Computed values

ZnSnP4O12 (C2/c, #15) by DFT-r2SCAN -> zinc electric field gradient (V_zz) 7.14 ×10²¹ V/m², EFG asymmetry (Zn) 0.30, Zn quadrupolar coupling magnitude 21.0 MHz, position of the highest-frequency peak in the zinc NQR spectrum 6.21 MHz, tin electric field gradient (V_zz) 4.44 ×10²¹ V/m², EFG asymmetry (Sn) 0.96
TbMgNi (Cmcm) by DFT-r2SCAN -> magnesium electric field gradient (V_zz) -1.15 ×10²¹ V/m², EFG asymmetry (Mg) 0.25, Mg quadrupolar coupling magnitude 5.53 MHz, position of the highest-frequency peak in the magnesium NQR spectrum 1.64 MHz, nickel electric field gradient (V_zz) 5.84 ×10²¹ V/m², EFG asymmetry (Ni) 0.43
Sr2Cu2In (Immm) by DFT-r2SCAN -> strontium electric field gradient (V_zz) 3.18 ×10²¹ V/m², EFG asymmetry (Sr) 0.43, Sr quadrupolar coupling magnitude 23.4 MHz, position of the highest-frequency peak in the strontium NQR spectrum 3.85 MHz, copper electric field gradient (V_zz) 5.26 ×10²¹ V/m², EFG asymmetry (Cu) 0.33
NaNb3Te4O16 (P2_1/m, #11) by DFT-r2SCAN -> sodium electric field gradient (V_zz) -0.91 ×10²¹ V/m², EFG asymmetry (Na) 0.29, Na quadrupolar coupling magnitude 2.28 MHz, position of the highest-frequency peak in the sodium NQR spectrum 1.16 MHz
ErZnSn2 (P4/nmm) by DFT-r2SCAN -> zinc electric field gradient (V_zz) -1.61 ×10²¹ V/m², EFG asymmetry (Zn) 0.00, Zn quadrupolar coupling magnitude 4.75 MHz, position of the highest-frequency peak in the zinc NQR spectrum 1.42 MHz
TlAlO2 (Fd-3m, #227) by DFT-r2SCAN -> thallium electric field gradient (V_zz) 0.00 ×10²¹ V/m², aluminum electric field gradient (V_zz) 0.00 ×10²¹ V/m², oxygen electric field gradient (V_zz) 1.76 ×10²¹ V/m², EFG asymmetry (O) 0.00, O quadrupolar coupling magnitude 1.09 MHz, position of the highest-frequency peak in the oxygen NQR spectrum 0.326 MHz
Ba6Sb3O2 (I4/mmm, #139) by r2SCAN+rVV10 -> oxygen electric field gradient (V_zz) -0.15 ×10²¹ V/m², EFG asymmetry (O) 0.00, O quadrupolar coupling magnitude 0.093 MHz, position of the highest-frequency peak in the oxygen NQR spectrum 0.028 MHz
Mg3Ir2Si (Fd-3m, #227) by DFT-r2SCAN -> magnesium electric field gradient (V_zz) -3.01 ×10²¹ V/m², EFG asymmetry (Mg) 0.35, Mg quadrupolar coupling magnitude 14.5 MHz, position of the highest-frequency peak in the magnesium NQR spectrum 4.25 MHz, silicon electric field gradient (V_zz) -2.15 ×10²¹ V/m², EFG asymmetry (Si) 0.00